When CdF₈Hg₂ (space group P1̄, No. 2) is calculated with r2SCAN+rVV10, the mh* (3° from b) is 2.5 m₀ and the effective mass of holes at 6° to the ab-plane normal is 24 m₀.